Calculated properties

## α-cristobalite SiO2(101) with 4.9 Si-H per nm², methoxo(methyl)bis(methylcyclopentadienyl)hafnium adsorbed, 1.63 nm² cell
HSE06-D3(BJ)//r2SCAN+rVV10 results
remark: not checked against measurements
E_ads of the molecule (negative = bound): -0.79 eV